DFT results

Task: estimate the r²SCAN+SOC result for the (010) facet of Ag2HgSiSe3Te [Cm] (slab thickness = 8.3 Å).
Answer: electron affinity (EA) 4.28 eV

Task: estimate the SevenNet-l3i5 (machine-learned potential) result for neutral Zn(Ti) (next to 4 Ga and 8 Ti) in Ti6ZnGa [P4/mmm] (vs. pure elements, 32 atoms/cell).
Answer: E_f -0.02 eV